Calculated properties

formula; space group; system; theory; average DOS within approximately ±0.2 eV of the Fermi level [states/eV per atom]
C49 HfSi2; Cmcm; at 16 GPa; vdW-DF3-opt1; 0.188
ZrSi2; Cmcm; -; r²SCAN; 0.233